IrGeP (space group Pmn21) (at 300 K) was studied in DFT-r2SCAN, where its lattice thermal conductivity (a) equals 27 W/(m K), its lattice thermal conductivity (b) equals 25 W/(m K) and its lattice thermal conductivity (c) equals 29 W/(m K).
orthorhombic osmium diantimonide (space group Pnnm, no. 58) (at 300 K) was studied in DFT-r2SCAN, where its median free path (heat carriers) equals 63 nm, its median speed (heat carriers) equals 2.2 km/s and its median lifetime (heat carriers) equals 30 ps.